At the transition-state theory on HSE06-D3(BJ)//r2SCAN+rVV10 level, the reaction [C4H10O2Si]H* + HfCl4 → [C4H10O2Si]HfCl3* + HCl at a full inhibitor layer of butyltrihydroxysilane (bound by Si(nBu)(OH)3 + H* → SiC4H11O2* + H2O; 2.8 per nm²), less one molecule per cell, on OH-terminated amorphous SiO2 (4.1 OH nm⁻²) (supercell area 1.45 nm², p_gas = 10 Pa) (remark: not checked against measurements; one patch of a glass that a learned potential made; the slab has a lower form; with estimated vibrations) shows a log₁₀ of the net reaction rate per surface site (s⁻¹) at 150 °C, side reactions ignored of 3.4, a log₁₀ of the net reaction rate per surface site (s⁻¹) at 250 °C, side reactions ignored of 4.1 and a log₁₀ of the net reaction rate per surface site (s⁻¹) at 350 °C, side reactions ignored of 4.1.
According to transition-state theory on optB88-vdW//r2SCAN+rVV10, the reaction Mo(NMe2)4 → Mo(NMe2)3* + NMe2* (Mo(NMe2)4 = tetrakis(dimethylamido)molybdenum) at a full inhibitor layer of aniline (bound by aniline → C6H6N* + ½ H2; 2.0 per nm²), less one molecule per cell, on bare W(110) slab (supercell area 1.48 nm², p_gas = 10 Pa) (remark: not checked against measurements; with estimated vibrations) has a log₁₀ of the net reaction rate per surface site (s⁻¹) at 150 °C, side reactions ignored of 4.2, a log₁₀ of the net reaction rate per surface site (s⁻¹) at 250 °C, side reactions ignored of 4.1 and a log₁₀ of the net reaction rate per surface site (s⁻¹) at 350 °C, side reactions ignored of 4.1.
According to transition-state theory on optB88-vdW//r2SCAN+rVV10, the reaction Mo(MeCp)(CO)2(NO) → Mo(MeCp)(CO)(NO)* + CO (Mo(MeCp)(CO)2(NO) = dicarbonyl(methylcyclopentadienyl)(nitrosyl)molybdenum) at a full inhibitor layer of (dimethylamino)trimethylsilane (bound by SiMe3(NMe2) + H* → SiC3H9* + C2H7N; 2.7 per nm²), less one molecule per cell, on amorphous Al2O3 with 7.2 OH per nm² (1.11 nm² cell, gas at 10 Pa) (remark: not checked against measurements; from a constrained structure, not a true saddle; one patch of a glass that a learned potential made; the slab has a lower form; the true top may be higher; with estimated vibrations) has a log₁₀ of the net reaction rate per surface site (s⁻¹) at 150 °C, side reactions ignored of 0.1, a log₁₀ of the net reaction rate per surface site (s⁻¹) at 250 °C, side reactions ignored of -0.5 and a log₁₀ of the net reaction rate per surface site (s⁻¹) at 350 °C, side reactions ignored of -0.8.
According to transition-state theory on ωB97M-V//r2SCAN+rVV10, the reaction Ru(dmbd)(CO)2* + H2 → Ru(dmbd)(CO)(H2)* + CO on a-HfO2 with 6.7 OH groups per nm² after chemisorption of Ru(DMBD)(CO)3 as Ru(DMBD)(CO)2* with loss of CO (supercell area 1.19 nm², p_gas = 10 Pa) (remark: not checked against measurements; a higher saddle may lie on the way; one patch of a glass that a learned potential made; the ligand could probably leave far faster unaided; the precursor's own reaction is doubtful; the saddle covers only part of the step; with estimated vibrations) has a log₁₀ of the net reaction rate per surface site (s⁻¹) at 150 °C, side reactions ignored of -9.3, a log₁₀ of the net reaction rate per surface site (s⁻¹) at 250 °C, side reactions ignored of -6.4, a log₁₀ of the net reaction rate per surface site (s⁻¹) at 350 °C, side reactions ignored of -4.5 and a log₁₀ of the net reaction rate per surface site (s⁻¹) at 450 °C, side reactions ignored of -3.1.
At the transition-state theory on ωB97M-V//r2SCAN+rVV10 level, the reaction [C5H7O2]* + Hf(MeCp)2Me(OMe) → Me* + [C5H7O2]Hf(MeCp)2(OMe) (Hf(MeCp)2Me(OMe) = methoxo(methyl)bis(methylcyclopentadienyl)hafnium) at a full inhibitor layer of acetylacetone (enol) (bound by Hacac + NH2* → C5H7O2* + NH3; 3.4 per nm²) on amorphous Si3N4 with 4.3×10¹⁴ cm⁻² NH2 and 4.3×10¹⁴ cm⁻² NH (supercell area 1.16 nm², p_gas = 10 Pa) (remark: not checked against measurements; from a constrained structure, not a true saddle; its edge-sharing tetrahedra may be unusually reactive; one patch of a glass that a learned potential made; the final products' energy is unknown; the slab has a lower form; with estimated vibrations) shows a log₁₀ of the net reaction rate per surface site (s⁻¹) at 150 °C, side reactions ignored of -66.1, a log₁₀ of the net reaction rate per surface site (s⁻¹) at 250 °C, side reactions ignored of -54.4 and a log₁₀ of the net reaction rate per surface site (s⁻¹) at 350 °C, side reactions ignored of -46.5.
At the transition-state theory on optB88-vdW//r2SCAN+rVV10 level, the reaction Ru(tmm)(CO)3 → Ru(tmm)(CO)3* (between the inhibitors; Ru(tmm)(CO)3 = tricarbonyl(trimethylenemethane)ruthenium) at a full inhibitor layer of ethanol (bound by EtOH → C2H5O* + ½ H2; 5.7 per nm²), less one molecule per cell, on bare Ru(0001) (1.57 nm² cell, gas at 10 Pa) (remark: not checked against measurements; from a constrained structure, not a true saddle; the inhibitors move aside, over an unknown barrier; the top may be a constrained point on the way into the layer; with estimated vibrations) shows a log₁₀ of the net reaction rate per surface site (s⁻¹) at 150 °C, side reactions ignored of -3.7, a log₁₀ of the net reaction rate per surface site (s⁻¹) at 250 °C, side reactions ignored of -3.3 and a log₁₀ of the net reaction rate per surface site (s⁻¹) at 350 °C, side reactions ignored of -3.3.